* Al₂K₂S₃Se [Cm]: AM05 (remark: doubtful: it includes the strain energy of another functional's geometry) E_f -1.1 eV atom⁻¹
* Ag₅Sn [Cmmm]: r²SCAN E_f 0.0 eV atom⁻¹
* In₄PtRh [Pmmn], SL with (m, n) = (2, 2): GGA-PBEsol E_f -0.4 eV atom⁻¹
* GaNi₃Te₂, two-dimensional (2D) nanosheet: r2SCAN+rVV10 E_f -0.2 eV atom⁻¹
* Al2SeS [Cmme], 2 + 2 superlattice: HSE E_f -0.7 eV atom⁻¹
* GeP₂Sb₂SiZn₂ [P1], SL with (m, n) = (1, 1): MS0 (remark: doubtful: it includes the strain energy of another functional's geometry) E_f -0.1 eV atom⁻¹
* Ag₄AlLaY₂ [P4/mmm], SL with (m, n) = (1, 1): mBEEF (remark: doubtful: it includes the strain energy of another functional's geometry) E_f -0.3 eV atom⁻¹
* AuHf₃ [P4/mmm]: SCAN (remark: doubtful: it includes the strain energy of another functional's geometry) E_f -0.4 eV atom⁻¹
* MoN₂Ta₂W [P4mm], SL with (m, n) = (1, 1): PET-OMat-S (machine-learned potential) E_f -0.8 eV atom⁻¹
* PS₂Sc₃ [Immm]: GGA-PBEsol E_f -1.9 eV atom⁻¹
* AlBiHRb [R3m]: r²SCAN E_f -0.3 eV atom⁻¹
* Al₂CrMnV₄ [P4̄m2], SL with (m, n) = (1, 1): PET-OMat-S (machine-learned potential) E_f -0.2 eV atom⁻¹
* Al₂CoCuPt [Pmn2₁], SL with (m, n) = (2, 2): GGA-PBEsol E_f -0.3 eV atom⁻¹
* FeHf₆Se₂ [P6̄2m]: MACE-MPA-0 (machine-learned potential) E_f -0.6 eV atom⁻¹
* AlB₄Ti [P6/mmm], SL with (m, n) = (2, 2): r2SCAN+rVV10 (remark: doubtful: it includes the strain energy of another functional's geometry) E_f -0.6 eV atom⁻¹
* As₂Cu₂GeSiTe₂ [R3m], SL with (m, n) = (2, 2): HSE (remark: doubtful: it includes the strain energy of another functional's geometry) E_f -0.1 eV atom⁻¹